Calculated properties

crystal; space group; method; result; observed
MnP4O11; P21/c; r²SCAN+U shifted to the HSE06 gap; "static refractive index n(0) 1.56; optical permittivity ε_opt 2.43; refractive index at 589 nm 1.57; long-wavelength refractive-index anisotropy 0.036; Δn at 589 nm 0.037; Abbe coefficient 73"; -
SrRuO3; C2/m; r²SCAN shifted to the HSE06 gap; "static refractive index n(0) 2.84; optical permittivity ε_opt 8.04; refractive index at 589 nm 3.66; long-wavelength refractive-index anisotropy 1.129; Δn at 589 nm 2.321; direct absorption onset at α = 1 μm⁻¹ 1.85 eV"; -
CaNTe; P21/c; r²SCAN+rVV10 shifted to the HSE06 gap; "static refractive index n(0) 2.19; optical permittivity ε_opt 4.81; refractive index at 589 nm 2.38; long-wavelength refractive-index anisotropy 0.101; Δn at 589 nm 0.142; direct absorption onset at α = 1 μm⁻¹ 2.57 eV"; -
AgK6Br5; C2/m; r²SCAN+rVV10 shifted to the HSE06 gap; "static refractive index n(0) 1.75; optical permittivity ε_opt 3.07; refractive index at 589 nm 1.85; long-wavelength refractive-index anisotropy 0.002; Δn at 589 nm 0.004; Abbe coefficient 8.9"; -
SrGe7N10; Pc; r²SCAN shifted to the HSE06 gap; "static refractive index n(0) 2.07; optical permittivity ε_opt 4.27; refractive index at 589 nm 2.12; long-wavelength refractive-index anisotropy 0.029; Δn at 589 nm 0.032; Abbe coefficient 30"; -
HfCuKSeS2; Cmcm; r²SCAN shifted to the HSE06 gap; "static refractive index n(0) 2.60; optical permittivity ε_opt 6.74; refractive index at 589 nm 2.87; long-wavelength refractive-index anisotropy 0.456; Δn at 589 nm 0.701; direct absorption onset at α = 1 μm⁻¹ 1.37 eV"; -
Mn2I3Cl; C2/m; r²SCAN+U+rVV10 shifted to the HSE06 gap; "static refractive index n(0) 2.07; optical permittivity ε_opt 4.29; refractive index at 589 nm 2.14; long-wavelength refractive-index anisotropy 0.051; Δn at 589 nm 0.062; Abbe coefficient 20"; -
Fr2SeCl6; Fm-3m; r²SCAN+rVV10 shifted to the HSE06 gap; "static refractive index n(0) 2.05; optical permittivity ε_opt 4.22; refractive index at 589 nm 2.17; Abbe coefficient 11; direct absorption onset at α = 1 μm⁻¹ 3.55 eV; calculated blueshift of the absorption onset from the bandgap 0.19 eV"; -
TiNaKO3; C2/c; r²SCAN shifted to the HSE06 gap; "static refractive index n(0) 1.78; optical permittivity ε_opt 3.18; refractive index at 589 nm 1.81; long-wavelength refractive-index anisotropy 0.113; Δn at 589 nm 0.121; Abbe coefficient 35"; -
AgInTeSe; I212121; r²SCAN+rVV10 shifted to the HSE06 gap; "static refractive index n(0) 2.89; optical permittivity ε_opt 8.36; refractive index at 589 nm 3.18; long-wavelength refractive-index anisotropy 0.029; Δn at 589 nm 0.081; direct absorption onset at α = 1 μm⁻¹ 1.02 eV"; -
americium dibromide (AmBr2); Pnma; r²SCAN+rVV10 shifted to the HSE06 gap; "static refractive index n(0) 2.07; optical permittivity ε_opt 4.27; refractive index at 589 nm 2.25; long-wavelength refractive-index anisotropy 0.043; Δn at 589 nm 0.106; direct absorption onset at α = 1 μm⁻¹ 2.49 eV"; -
CdSHBr; P63mc; r²SCAN+rVV10 shifted to the HSE06 gap; "static refractive index n(0) 2.03; optical permittivity ε_opt 4.13; refractive index at 589 nm 2.10; long-wavelength refractive-index anisotropy 0.057; Δn at 589 nm 0.073; Abbe coefficient 23"; -
In2LuLiF6; Fm-3m; r²SCAN shifted to the HSE06 gap; "static refractive index n(0) 1.87; optical permittivity ε_opt 3.49; refractive index at 589 nm 1.93; Abbe coefficient 18; direct absorption onset at α = 1 μm⁻¹ 4.20 eV; calculated blueshift of the absorption onset from the bandgap 0.20 eV"; -
LuCrO3; Pnma; r²SCAN+U shifted to the HSE06 gap; "static refractive index n(0) 2.12; optical permittivity ε_opt 4.49; refractive index at 589 nm 2.16; long-wavelength refractive-index anisotropy 0.038; Δn at 589 nm 0.041; Abbe coefficient 38"; -
magnesium indium selenide (MgIn2Se4); Fd-3m; r²SCAN+rVV10 shifted to the HSE06 gap; "static refractive index n(0) 2.63; optical permittivity ε_opt 6.91; refractive index at 589 nm 2.91; direct absorption onset at α = 1 μm⁻¹ 2.26 eV; calculated blueshift of the absorption onset from the bandgap 0.43 eV; direct absorption onset at α = 10 μm⁻¹ 3.21 eV"; -
indium arsenide (InAs); P42/mnm; r²SCAN+rVV10 shifted to the HSE06 gap; "static refractive index n(0) 3.30; optical permittivity ε_opt 10.9; refractive index at 589 nm 3.55; long-wavelength refractive-index anisotropy 0.050; Δn at 589 nm 0.033; direct absorption onset at α = 1 μm⁻¹ 0.64 eV"; "InAs (F-43m): refractive index = 3.5 (approximate); InAs (cubic, F-43m): electronic permittivity = 12.3"
PaCs2OI5; I4mm; r²SCAN shifted to the HSE06 gap + spin-orbit coupling; "static refractive index n(0) 1.90; optical permittivity ε_opt 3.61; refractive index at 589 nm 1.97; long-wavelength refractive-index anisotropy 0.016; Δn at 589 nm 0.021; Abbe coefficient 16"; -
Ba4P2O; I4/mmm; r²SCAN+rVV10 shifted to the HSE06 gap; "static refractive index n(0) 2.68; optical permittivity ε_opt 7.20; refractive index at 589 nm 3.07; long-wavelength refractive-index anisotropy 0.078; Δn at 589 nm 0.101; direct absorption onset at α = 1 μm⁻¹ 1.31 eV"; -
CoCdTl2F6; R-3m; r²SCAN+U shifted to the HSE06 gap; "static refractive index n(0) 1.80; optical permittivity ε_opt 3.23; refractive index at 589 nm 1.83; Abbe coefficient 33; direct absorption onset at α = 1 μm⁻¹ 4.97 eV; calculated blueshift of the absorption onset from the bandgap 1.00 eV"; -
SnZnCu2SeS3; P1; r²SCAN shifted to the HSE06 gap; "static refractive index n(0) 2.88; optical permittivity ε_opt 8.32; refractive index at 589 nm 3.32; long-wavelength refractive-index anisotropy 0.044; Δn at 589 nm 0.130; direct absorption onset at α = 1 μm⁻¹ 1.21 eV"; -
C9H10N2O5; P-1; r²SCAN+rVV10 shifted to the HSE06 gap; "static refractive index n(0) 1.70; optical permittivity ε_opt 2.90; refractive index at 589 nm 1.74; long-wavelength refractive-index anisotropy 0.291; Δn at 589 nm 0.320; Abbe coefficient 30"; -
CrRb2Br2Cl2; Cmce; r²SCAN+U+rVV10 shifted to the HSE06 gap; "static refractive index n(0) 1.80; optical permittivity ε_opt 3.23; refractive index at 589 nm 1.91; long-wavelength refractive-index anisotropy 0.110; Δn at 589 nm 0.235; Abbe coefficient 5.0"; -
GdHAt2; P63/mmc; r²SCAN+rVV10 shifted to the HSE06 gap; "static refractive index n(0) 2.40; optical permittivity ε_opt 5.77; refractive index at 589 nm 2.52; long-wavelength refractive-index anisotropy 0.007; Δn at 589 nm 0.003; Abbe coefficient 16"; -
Rb2LaPmSe4; P2/m; r²SCAN+rVV10 shifted to the HSE06 gap; "static refractive index n(0) 2.26; optical permittivity ε_opt 5.09; refractive index at 589 nm 2.41; long-wavelength refractive-index anisotropy 0.120; Δn at 589 nm 0.165; Abbe coefficient 10"; -
V7Ba8O22; C2/m; r²SCAN+U shifted to the HSE06 gap; "static refractive index n(0) 2.15; optical permittivity ε_opt 4.64; refractive index at 589 nm 2.70; long-wavelength refractive-index anisotropy 0.180; Δn at 589 nm 1.148; direct absorption onset at α = 1 μm⁻¹ 2.18 eV"; -
Sr3ZrSi2O9; P21/c; r²SCAN shifted to the HSE06 gap; "static refractive index n(0) 1.73; optical permittivity ε_opt 2.99; refractive index at 589 nm 1.75; long-wavelength refractive-index anisotropy 0.022; Δn at 589 nm 0.024; Abbe coefficient 54"; -
LaO2H2I; P21/m; r²SCAN shifted to the HSE06 gap; "static refractive index n(0) 2.01; optical permittivity ε_opt 4.02; refractive index at 589 nm 2.06; long-wavelength refractive-index anisotropy 0.065; Δn at 589 nm 0.070; Abbe coefficient 27"; -
alpha-copper(I) tetrachloroaluminate; -; r²SCAN shifted to the HSE06 gap; "static refractive index n(0) 1.71; optical permittivity ε_opt 2.91; refractive index at 589 nm 1.73; long-wavelength refractive-index anisotropy 0.007; Δn at 589 nm 0.009; Abbe coefficient 44"; -
selenium tetrafluoride (SeF4); P212121; r²SCAN+rVV10 shifted to the HSE06 gap; "static refractive index n(0) 1.58; optical permittivity ε_opt 2.51; refractive index at 589 nm 1.60; long-wavelength refractive-index anisotropy 0.090; Δn at 589 nm 0.098; Abbe coefficient 44"; -
C3H8O6P2Zn; P21/c; r²SCAN+rVV10 shifted to the HSE06 gap; "static refractive index n(0) 1.60; optical permittivity ε_opt 2.56; refractive index at 589 nm 1.61; long-wavelength refractive-index anisotropy 0.010; Δn at 589 nm 0.011; Abbe coefficient 73"; -
Co3Mg2O8; P63mc; r²SCAN+U shifted to the HSE06 gap; "static refractive index n(0) 2.58; optical permittivity ε_opt 6.64; refractive index at 589 nm 2.98; long-wavelength refractive-index anisotropy 0.388; Δn at 589 nm 0.601; direct absorption onset at α = 1 μm⁻¹ 2.30 eV"; -
ZnCuAcP2; P3m1; r²SCAN shifted to the HSE06 gap; "static refractive index n(0) 3.66; optical permittivity ε_opt 13.4; refractive index at 589 nm 4.40; long-wavelength refractive-index anisotropy 0.139; Δn at 589 nm 0.196; direct absorption onset at α = 1 μm⁻¹ 1.45 eV"; -